the Ir4Ti4Zr5(110) surface (I4/m) (7.5-Å-thick slab) was studied in LDA, where its density of states within about 0.2 eV of the Fermi level equals 1.447 states/eV per atom.
Within BEEF-vdW, the Al3CuRu2(010) surface (Cmmm) (12.5-Å-thick slab) is found to have a density of states within about 0.2 eV of the Fermi level of 0.367 states/eV per atom.
Within r2SCAN, a (100) film of CaNiPN (about 7 Å thick (on the ordered crystal's own axes), with Ba for the outermost Ca) is found to have a density of states within about 0.2 eV of the Fermi level of 0.375 states/eV per atom.
IrY3O (Cmcm) was studied in PBEsol, where its density of states within about 0.2 eV of the Fermi level equals 0.674 states/eV per atom, its shear modulus (Hill average) equals 41.91 GPa, its Young's modulus (Hill average) equals 111.1 GPa, its Poisson's ratio (Hill average) equals 0.326, its longitudinal speed of sound in a polycrystal equals 4.491 km/s and its transverse speed of sound in a polycrystal equals 2.285 km/s.